First-principles data

According to r²SCAN+rVV10, SnGeS2 in Pmc21 has an electron density-of-states effective mass of 0.68 m0, a lightest principal electron mass of 0.33 m0, a heaviest principal electron mass of 0.63 m0, an energy separation to the next conduction band at the CBM of 0.59 eV, a density of states effective mass of holes m_dh of 0.59 m0 and a lowest hole effective mass in any crystal direction of 0.35 m0.